DFT results

We ran r²SCAN on hexagonal HfReSi (P6̄2m, No. 189) and found that its Hf 5d PDOS per atom integrated over occupied states is 3.2, its hafnium 5d band centre (filled states only, Fermi level at zero) is -2.81 eV, its Re 5d PDOS per atom integrated over occupied states is 6.2, its rhenium 5d band centre (filled states only, Fermi level at zero) is -2.43 eV, its Si 3p PDOS per atom integrated over occupied states is 2.9 and its silicon 3p band centre (filled states only, Fermi level at zero) is -3.85 eV. When tetragonal Hf₆InZn (P4/mmm, No. 123) is calculated with r²SCAN, the In 5p PDOS per atom integrated over occupied states is 2.5 and the indium 5p band centre (filled states only, Fermi level at zero) is -2.70 eV. We ran r2SCAN+rVV10 on hexagonal AsCs₄K₂Sb (P6̄m2, No. 187) and found that its Sb 5p PDOS per atom integrated over occupied states is 4.8, its Sb 5p-band center vs. VBM (occupied states) is -0.44 eV, its As 4s PDOS per atom integrated over occupied states is 1.8, its As 4s-band center vs. VBM (occupied states) is -8.34 eV, its As 4p PDOS per atom integrated over occupied states is 4.7 and its As 4p-band center vs. VBM (occupied states) is -0.32 eV. When orthorhombic Ca₂Ge₂InLi (Pnma, No. 62) is calculated with r²SCAN, the In 5s PDOS per atom integrated over occupied states is 1.1, the In 5s-band center vs. VBM (occupied states) is -6.61 eV, the In 5p PDOS per atom integrated over occupied states is 2.3, the In 5p-band center vs. VBM (occupied states) is -3.87 eV, the Ge 4s PDOS per atom integrated over occupied states is 1.5 and the Ge 4s-band center vs. VBM (occupied states) is -8.47 eV. When cubic H₆IrNaSr (F4̄3m, No. 216) is calculated with r²SCAN, the Ir 5d PDOS per atom integrated over occupied states is 8.2, the Ir 5d-band center vs. VBM (occupied states) is -0.99 eV, the H 1s PDOS per atom integrated over occupied states is 1.3 and the H 1s-band center vs. VBM (occupied states) is -2.08 eV. When monoclinic Ac₂Se₆Tl₂Zr (C2/m, No. 12) is calculated with r2SCAN+rVV10, the Zr 4d PDOS per atom integrated over occupied states is 2.6, the Se 4p PDOS per atom integrated over occupied states is 4.6 and the Se 4p-band center vs. VBM (occupied states) is -2.07 eV. When tetragonal Al₄LaPt₂Si (P4/nmm, No. 129) is calculated with r²SCAN, the La 5d PDOS per atom integrated over occupied states is 2.2, the lanthanum 5d band centre (filled states only, Fermi level at zero) is -2.74 eV, the La 4f PDOS per atom integrated over occupied states is 0.2, the lanthanum 4f band centre (filled states only, Fermi level at zero) is -1.97 eV, the Pt 5d PDOS per atom integrated over occupied states is 9.0 and the platinum 5d band centre (filled states only, Fermi level at zero) is -4.25 eV. When monoclinic BaGe₂HfO₇ (C2, No. 5) is calculated with r²SCAN, the Ba 5p PDOS per atom integrated over occupied states is 5.9, the Ba 5p-band center vs. VBM (occupied states) is -9.75 eV, the Hf 5d PDOS per atom integrated over occupied states is 1.7, the Hf 5d-band center vs. VBM (occupied states) is -2.93 eV, the Ge 4s PDOS per atom integrated over occupied states is 0.5 and the Ge 4s-band center vs. VBM (occupied states) is -6.99 eV. We ran r²SCAN on monoclinic Au₅Cu₅Zn₂ (C2/m, No. 12) and found that its Cu 3d PDOS per atom integrated over occupied states is 9.8, its copper 3d band centre (filled states only, Fermi level at zero) is -2.71 eV, its Au 5d PDOS per atom integrated over occupied states is 9.8, its gold 5d band centre (filled states only, Fermi level at zero) is -5.03 eV, its Zn 3d PDOS per atom integrated over occupied states is 10 and its zinc 3d band centre (filled states only, Fermi level at zero) is -7.78 eV. When monoclinic AgF₆GaK (C2, No. 5) is calculated with r²SCAN, the Ga 4p PDOS per atom integrated over occupied states is 0.5, the Ga 4p-band center vs. VBM (occupied states) is -4.20 eV, the F 2p PDOS per atom integrated over occupied states is 5.6 and the F 2p-band center vs. VBM (occupied states) is -2.94 eV. We ran r²SCAN on SrIn3 (Cmcm) and found that its In 5s PDOS per atom integrated over occupied states is 1.2, its indium 5s band centre (filled states only, Fermi level at zero) is -5.59 eV, its In 5p PDOS per atom integrated over occupied states is 2.2 and its indium 5p band centre (filled states only, Fermi level at zero) is -2.89 eV. We ran r²SCAN on tetragonal Ca₂Ga₄PtZn₃ (P4̄m2, No. 115) and found that its Ga 4p PDOS per atom integrated over occupied states is 2.9 and its gallium 4p band centre (filled states only, Fermi level at zero) is -2.91 eV.